r2SCAN+rVV10 run on paired Y_Hf and V_O at the 180° DW on (010) in o-HfO2 (Pca2_1), Pbca-type DW (tetragonal-mode reversal, no polar-layer shift), charge state +1, complex at (0, 0, 0) and (0.25, -0.25, -0.25) of the nonpolar parent, 3-coordinate O site, 53 Å² of DW per complex, DW migration with O crossing the cation plane (remark: not checked against measurements; the defect partly reverses its neighbours; the defect changes its form as the wall passes; a layer can be half reversed, so the wall's places are only nominal; a lower path may be missing; uncorrected for its images' field, which can attract the wall) finished: ΔE‡ of the domain-wall step through the defect, easier direction = 1.065 eV, domain-wall step barrier through the defect, harder direction = 1.290 eV, Ea for domain-wall motion past the defect (overall, easy direction) = 1.329 eV, overall DW propagation barrier across the defect site (harder direction) = 1.434 eV
r2SCAN+rVV10 run on Cl-covered Ge(001)-2×1, neutral In atom on Ge's site, 1.28 nm² cell finished: average In–host bond length in the topmost atomic layer = 2.68 Å, average bond length between In in the second atomic layer and its host neighbors = 2.61 Å, mean length of the In atom's bonds to the host (in the third atomic layer (between the dimer rows)) = 2.58 Å, mean length of the In atom's bonds to the host (in the third atomic layer (under a dimer row)) = 2.58 Å, mean length of the In atom's bonds to the host (in the fourth atomic layer (between the dimer rows)) = 2.58 Å, mean length of the In atom's bonds to the host (in the fourth atomic layer (under a dimer row)) = 2.55 Å
r2SCAN on r2SCAN+rVV10 geometries run on bare amorphous InGaZnO4, O atom (bonded to C, and to Zn of the surface) of intact adsorbed CoCp(CO)2, coverage 0.86 per nm² (remark: one small patch, and a learned potential made the glass; a bond of the surface opens) finished: initial-state Bader charge of O (no core hole) = -1.25 e, q_Bader(O) with the core hole (hole charge included) = -0.75 e, screening electrons gained by the adsorbate with the core hole (Bader count, which overstates charge transfer) = 0.30
HSE06 (partly with r2SCAN force constants) + T-matrix and Boltzmann transport run on zinc-blende Ge0.5Si0.5, Zn on the Ge site, modeled as ordered, q = -2 defects at 1E20/cm³, 300 K, single-mode relaxation-time approximation, no phonon scattering by electrons or holes (remark: the same calculation in r2SCAN missed its lab check on dopants that give free carriers; the real, disordered material conducts heat much less well) finished: phonon frequency at 50% thermal conductivity accumulation = 1.8 THz, phonon MFP at 50% thermal conductivity accumulation = 910 nm
HSE06-D3(BJ)//r2SCAN+rVV10 with a ωB97M-V cluster correction run on Si(100)-(2×1), with one NH2 and one H on each dimer, and every NH2 on the same side of the row, reaction N-H* + MoO2Cl2 → N-MoO2Cl* + HCl (first ligand exchange), 1.18 nm² cell (remark: r2SCAN+rVV10 missed its lab check on barriers) finished: activation barrier from the adsorbed state = 0.64 eV, apparent activation energy (TS relative to the separated reactants) = -0.71 eV, barrier for the back reaction out of an intermediate = 0.49 eV, effective energy barrier including the desorption step (largest climb from any state to any later state) = 1.16 eV
PBEsol run on C11b WSi2 with Cl substituted on Si sites at the (112)[1-10] symmetric tilt grain boundary, solute concentration at the boundary of 1 atom/0.82 nm² (remark: not checked against measurements; the solute relaxes over 1 Å off that site) finished: segregation energy at the most stable site, relative to a substitutional site in bulk WSi2 (negative = favorable segregation) = -2.08 eV
r2SCAN+rVV10 run on OH-terminated m-HfO2(-111) (terminal OH: 2.3 nm⁻², bridging OH: 2.3 nm⁻²), C atom (bonded to H and 2 C; one of 5 alike) of intact adsorbed SiPh(OMe)3, adsorbed at a surface density of 0.76 × 10¹⁴ per cm² finished: C–H bond length = 1.08 Å, d(C–C) = 1.39 Å, height z (z = 0 at the top heavy atom of the adsorbate-free surface) = 2.8 Å
HSE06 ΔSCF run on o-phase Hf0.5Zr0.5O2(100) on an amorphous SiO2 layer, Hf atom (bonded to 6 O at 1.93 to 2.31 Å; 2.0 Å from the defect's centre; 1.4 Å into the orthorhombic Hf0.5Zr0.5O2 from the interface) at an O vacancy (charge 0; 1.8 Å into the orthorhombic Hf0.5Zr0.5O2 from the interface) in a stack (remark: atoms' shifts narrowly missed their lab check; one small model of the interface; the alloy is an ordered stand-in; the frozen core made Hf's shifts 21% too large in test molecules) finished: Hf 4f chemical shift relative to the same atom in the absence of the defect = -0.64 eV
CCSD(T)//ωB97X-D3(BJ) run on gas-phase ion-pair dissociation e⁻ + SiF3(SH) → SiF2(SH)⁺ + F⁻ + e⁻ (remark: not checked against measurements) finished: thermodynamic threshold energy at 0 K = 11.46 eV
r2SCAN run on host Si-O bond close to the interface of an amorphous ZrO2 film on amorphous SiO2, 1.4 Å into the amorphous SiO2 from interface 1, total charge 0, reaction: Si-O + H2 → Si-H + H-O (remark: one path at one site in one model; the products have a lower arrangement; not checked against measurements) finished: energy change from the isolated neutral site and gaseous H2 to the final state = 2.96 eV
r2SCAN ΔSCF on r2SCAN+rVV10 geometries run on dried amorphous SiO2 surface with strained, exposed Si and a free OH density of 1.4 nm⁻², Cl atom (in Cl3Si; bonded to Si; one of 3 alike) of reacted SiHCl3 (split into Cl3Si (on O) and H (on Si)), adsorbed at a surface density of 0.69 × 10¹⁴ per cm² (remark: its lab check passed, but had no case like this; one small patch, and a learned potential made the glass; the surface is metastable, as it has a lower form; other products may be lower) finished: Cl 2p3/2 BE (vs. E_vac of the adsorbate-free surface, one-point calibration to experiment) = 206.04 eV
CCSD(T)//PBE0-D3(BJ) run on gas-phase reaction ScCl2(NCO) → ScCl2 + NCO (remark: not checked against measurements) finished: BDE at 298 K = 511.6 kJ mol⁻¹
PBEsol run on cubic nickel monoaluminide (NiAl) (Pm-3m), [001] step on the (110) surface, unreconstructed single-layer step, vicinal (320) surface, terrace width 10.1 Å, most stable edge termination in PBEsol at mid-range chemical potentials, lowest-coordinated atom 8-fold Al, excess of 0.5 Al atoms per period relative to bulk plus terraces (remark: such dipoles came out smaller than the few measured ones) finished: step-edge dipole p_step per unit cell along the step (positive if the work function drops) = 0.259 D
r2SCAN-D4//ωB97X-D3(BJ) run on dissociative attachment process e + C2H3Cl → Cl⁻ + C2H3 in the gas phase, parent molecule: chloroethylene (remark: not checked against measurements) finished: thermodynamic threshold energy at 0 K = 0.34 eV
LAK on r2SCAN geometries run on a-InGaZnO (In:Ga:Zn = 4:2:3), O atom (of a hydroxyl; neighbours Ga at 1.97 Å (which has 4 O), Zn at 1.97 Å (4 O), In at 2.33 Å (6 O); H at 0.977 Å; 0.98 Å from the defect) at interstitial H (charge -1; as a hydroxyl; nearest metals Ga at 2.4 Å, Zn at 2.5 Å, Ga at 2.8 Å, Ga at 2.9 Å and In at 3.0 Å) (remark: such values missed their lab check; a learned potential made the glass; it may ionize in a larger cell; metals trap two of the electrons, and in HSE06 such forms are almost never as stable as charge +1; includes a lasting rearrangement of the glass) finished: ¹⁷O quadrupolar coupling constant C_Q = -6.38 MHz, electric field gradient asymmetry parameter = 0.53
ωB97M-V/SMD//B3LYP-D4 with 12 explicit outer waters run on reaction [Co(HO2)(H2O)5]⁺ + HO2⁻ ⇌ [Co(HO2)2(H2O)3] + 2 H2O in aqueous solution, ligand, in any protonation state: peroxide (remark: this method missed its lab check; the method's mean absolute error on like measurements is 1.8 log units) finished: log10 of the association constant at 25 °C = -0.2, standard reaction Gibbs energy at 25 °C = 1.3 kJ mol⁻¹
rev-vdW-DF2 run on pristine Mo(110), ordered monolayer of the phosphonic acid C4H11O3P (R-PO(OH)2 → RPO3* + H2, R = butyl), 4.77 molecules per square nanometre, with 1 in the computational cell (remark: this kind of calculation missed its lab check; such changes were mostly too negative) finished: change in work function after coating (Δφ) = -1.33 eV
rev-vdW-DF2//r2SCAN+rVV10 run on initially clean Ru(10-10) after adsorption of 4.4 O atoms per nm², reaction H2O(g) → O(surface) + H2(g), A = 0.92 nm² per surface cell (remark: r2SCAN+rVV10 missed its lab check; r2SCAN+rVV10's magnetism here may be an artefact) finished: mean reaction energy between zero coverage and this coverage = -0.50 eV
PBEsol run on N on O's site in a stack of amorphous HfO2 between TiN(111) electrodes with 5.2 more O per nm², 1.3 Å from the electrode's outer plane at interface 1, at a site bonded to 1 Hf + 3 Ti, 8.6×10¹³ per cm² (remark: one site in one model; includes a wider rearrangement of the stack; not checked against measurements) finished: formation energy with the electron reservoir at the electrode Fermi level and N2 and O2 molecules as the atomic reservoirs = 0.41 eV
HSE06 run on interstitial H near the Si(001)/Si3N4 interface, 1.3 Å into the amorphous Si3N4 from interface 2, bonded to 1 N at charge +1, bonded to 1 Si at charge -1, Fermi level at the VBM of Si, against H2 molecules (remark: one site in one model; not checked against measurements) finished: formation energy (q = +1) = -1.21 eV
r2SCAN-D4//ωB97X-D3(BJ) run on electron-impact cracking of VS2 gas to VS⁺ + S + 2e⁻ (remark: not checked against measurements) finished: thermodynamic threshold energy at 0 K = 12.09 eV
r2SCAN run on non-crystalline In-Ga oxide of metal composition In:Ga = 1:1, O atom (bonded to 3 In and 1 Ga; 3.05 Å from the defect) at an O vacancy holding one H (charge +1; as H on metal; the missing O was bonded to 4 In; nearest metals In at 2.2 Å, In at 2.3 Å, In at 2.4 Å, In at 2.5 Å and In at 3.7 Å) (remark: not checked against measurements; a learned potential made the glass; without the cell's charged background, about 0.2 eV higher per unit of positive charge; with the core hole its sign may differ) finished: initial-state O 1s core-level shift (CLS) from the mean O binding energy in the defect-free film = 0.12 eV, initial-state chemical shift of the O 1s XPS binding energy from the same atom's defect-free value = 0.00 eV
a collision-limit estimate on ωB97M-V//PBE0-D3(BJ) run on gas-phase reaction Zr(CF3)(NMe2)3 → Zr(CF3)(NMe2)2 + NMe2 (remark: not checked against measurements; a species has a lower, rearranged form) finished: maximum possible log10 k∞ at 200 °C, k∞ in s⁻¹ = -21.6, maximum possible log10 k∞ at 300 °C, k∞ in s⁻¹ = -14.3, maximum possible log10 k∞ at 400 °C, k∞ in s⁻¹ = -9.2
rev-vdW-DF2 run on CH2OH adsorbed on the Ni(111) surface finished: smallest bond length between C of the adsorbate and Ni of the surface = 2.01 Å, smallest bond length between O of the adsorbate and Ni of the surface = 2.09 Å, longest C-H bond length in the adsorbate = 1.12 Å, C-O bond length of the adsorbed species = 1.46 Å, O-H bond length of the adsorbed species = 0.98 Å
ωB97M-V//r2SCAN+rVV10 run on Al(acac)3 on the hydroxylated α-Al2O3(0001) surface with 15.3 bridging OH per square nanometre, undissociated, 0.73 molecules/nm² (remark: not checked against measurements) finished: ΔE_ads (negative means binding) = -1.14 eV
harmonic transition-state theory on optB88-vdW//rev-vdW-DF2 run on SiHCl3* dissociation to SiCl3* and H* on Mo/Si-terminated t-MoSi2(110) (remark: the same calculation in rev-vdW-DF2 missed its lab check on barriers; the saddle is mainly another motion than the bond's breaking) finished: base-10 logarithm of the forward reaction rate constant in s⁻¹ at 200 °C = 10.7, base-10 logarithm of the forward reaction rate constant in s⁻¹ at 300 °C = 10.9, base-10 logarithm of the forward reaction rate constant in s⁻¹ at 400 °C = 11.1, log10 kb (s⁻¹ per site, unit coverages) at 300 °C = 10.2, log10 of the reactive sticking coefficient at 300 °C = 0.0
r2SCAN + T-matrix and Boltzmann transport run on zinc-blende gallium monophosphide (F-43m), Sn on the P site, defects of charge -1 at 1 × 10²⁰ cm⁻³, no scattering by free electrons or holes (remark: this method missed its lab check on dopants that give free carriers) finished: lattice thermal conductivity κL at 300 K in the mass-only approximation for defect scattering = 46.5 W m⁻¹ K⁻¹
scalar-relativistic r2SCAN run on pair of neutral Ar and Fe atoms in vacuum, classical trajectories on the repulsive branch of the lowest potential curve found, at the stated c.m. energy (remark: not checked against measurements) finished: transport cross-section σtr at E = 100 eV = 3.11 Å², transport cross-section σtr at E = 300 eV = 1.81 Å², transport cross-section σtr at E = 1000 eV = 0.949 Å², transport cross-section σtr at E = 3000 eV = 0.448 Å²
r2SCAN+rVV10 run on bare TiN(100), bis(cyclopentadienyl)ruthenium adsorbed on a full inhibitor layer of butanal (bound by butanal → C4H7O* + ½ H2; 5.6 per nm²), less one molecule per cell,, 1.78 nm² cell (remark: not checked against measurements) finished: ΔE_ads for the molecularly adsorbed state (negative = stable) = -0.65 eV
r2SCAN-D4//ωB97X-D3(BJ) run on gas-phase DEA channel HfCl3(OCH2CF3) + e⁻ → HfCl3⁻ + OCH2CF3 (remark: not checked against measurements) finished: thermodynamic threshold energy at 0 K = 4.10 eV
PBE0-D3(BJ) run on the gas-phase reaction Zr(NMe2)2(OiPr)2 → Zr(NMe2)(OiPr)2 + NMe2 finished: initial-state Zr-N bond length for the ligand that is lost = 2.050 Å, Wiberg-Mayer bond order to the leaving group (total) = 0.92, relaxed bond force constant k_relaxed for the bond that dissociates = 283 N/m, QTAIM charge of the leaving ligand in the reactant = -0.61 e, vertical bond dissociation energy, electronic energy only = 383 kJ mol⁻¹
PBEsol ΔSCF on r2SCAN geometries run on cuprite red copper oxide, complex formed by N on the O site and an O vacancy defect, charge -1, atom: O with 4 Cu at 1.84 to 1.95 Å, 3.4 Å from the defect (remark: such values missed their lab check; less sure, as charge may have moved towards the hole) finished: O 1s XPS chemical shift relative to the defect-free host = -0.78 eV